BEEF-vdW on rev-vdW-DF2 geometries gives an ordered monolayer of the thiol C2H6S (R-SH → RS* + H*, R = ethyl, H* on a surface anion) on bare rutile TiO2(110) (areal density 2.61 nm⁻², 1-molecule supercell) (remark: not checked against measurements; sensitive to the slab's thickness; protons moved, so the layer isn't quite the equation's product) a monolayer formation energy per molecule from the uncoated substrate and the vapor (negative values favorable) of -0.70 eV.
r²SCAN+rVV10 on rev-vdW-DF2 geometries gives an ordered monolayer of the alkyne C6H10 (R-C≡CH → RCC* + ½ H2, R = butyl) on clean gold (111) surface (areal density 5.49 nm⁻², 2-molecule supercell) (remark: not checked against measurements; without the herringbone reconstruction) a monolayer formation energy per molecule from the uncoated substrate and the vapor (negative values favorable) of -0.09 eV and a Φ_bare of 5.28 eV.
rev-vdW-DF2 gives an ordered monolayer of the phosphonic acid C2H7O3P (R-PO(OH)2 → RPO3H* + ½ H2, R = ethyl) on clean silver (111) surface (areal density 3.97 nm⁻², 2-molecule supercell) (remark: not checked against measurements) a monolayer formation energy per molecule from the uncoated substrate and the vapor (negative values favorable) of -1.24 eV, an area-normalised energy of reaction between the uncoated substrate and the vapour (negative when exothermic) of -4.9 eV/nm² and a Φ_bare of 4.79 eV.
BEEF-vdW on rev-vdW-DF2 geometries gives an ordered monolayer of the phosphonic acid C8H19O3P (R-PO(OH)2 → RPO3* + H2, R = octyl) on clean nickel (111) surface (areal density 3.21 nm⁻², 1-molecule supercell) (remark: not checked against measurements) a monolayer formation energy per molecule from the uncoated substrate and the vapor (negative values favorable) of -0.82 eV and a Φ_bare of 5.27 eV.
rev-vdW-DF2 predicts that an ordered monolayer of the carboxylic acid C13H26O2 (R-COOH → RCOO* + ½ H2, R = dodecyl) on bare β-Mo2N(001) (5.54 molecules per nm², 1 per cell) (remark: not checked against measurements; r2SCAN+rVV10's magnetism here may be an artefact; the uncoated surface has a lower, rebuilt form) has a monolayer formation energy per molecule from the uncoated substrate and the vapor (negative values favorable) of -3.32 eV and an area-normalised energy of reaction between the uncoated substrate and the vapour (negative when exothermic) of -18.4 eV/nm².
optB88-vdW on rev-vdW-DF2 geometries predicts that an ordered monolayer of the silanetriol C6H7F9O3Si (O-H* + R-Si(OH)3 → O-Si(OH)2R* + H2O, R = 1H,1H,2H,2H-perfluorohexyl) on hydroxylated α-Al2O3(0001) surface with 15.3 bridging OH groups per nm² (areal density 3.41 nm⁻², 2-molecule supercell) (remark: not checked against measurements; the silanes aren't cross-linked) has a monolayer formation energy per molecule from the uncoated substrate and the vapor (negative values favorable) of -1.17 eV.
rev-vdW-DF2 gives an ordered monolayer of the amine C12H27N (R-NH2 → RNH2*, R = dodecyl) on bare tetragonal SrTiO3(001), SrO-ended (areal density 4.95 nm⁻², 3-molecule supercell) (remark: not checked against measurements) a monolayer formation energy per molecule from the uncoated substrate and the vapor (negative values favorable) of -1.66 eV and an area-normalised energy of reaction between the uncoated substrate and the vapour (negative when exothermic) of -8.2 eV/nm².
BEEF-vdW on rev-vdW-DF2 geometries gives an ordered monolayer of the aminosilane C10H17NSi (O-H* + R-SiMe2(NMe2) → O-SiMe2R* + HNMe2, R = phenyl) on 4H-SiC(0001) slab whose top Si atoms each carry one OH (areal density 2.44 nm⁻², 1-molecule supercell) (remark: not checked against measurements; on the hexagonally stacked one of this polytype's two terraces) a monolayer formation energy per molecule from the uncoated substrate and the vapor (negative values favorable) of 0.32 eV.